Calculated properties

rutile TiO2 (P4_2/mnm), complex formed by an oxygen vacancy and an aluminum-for-titanium substitution, charge +2, spin 1/2, about C1 symmetry, nucleus: Ti with 6 O at 1.87 to 2.18 Å, 2.18 Å from the atom with the most spin; DD-PBE0 on HSE06 geometries; isotropic hyperfine parameter a for ⁴⁷Ti 2.41 MHz; titanium-47 axial hyperfine parameter b, defined by A∥ = a + 2b -0.14 MHz; quadrupole coupling constant eQV_zz/h for titanium-47 -23.7 MHz; site spin magnetisation (Voronoi-cell integration) -0.018 electrons